First-principles data

compound  system  method  remark  energy relative to the polar phase [meV per 5-atom cell]
single quintuple layer of Al<sub>2</sub>S<sub>2</sub>Se in the α-In<sub>2</sub>Se<sub>3</sub> type with S-Al-Se-Al-S atomic sheets from the bottom  in a form that is polar, but stacked as AbBaC, on its own relaxed lattice  r2SCAN meta-GGA  not checked against measurements  -9.69